First-principles data

Ta2VO3(AsO4)3 (space group Cc, No. 9) was studied in r²SCAN+D4, where its bulk modulus equals 68 GPa.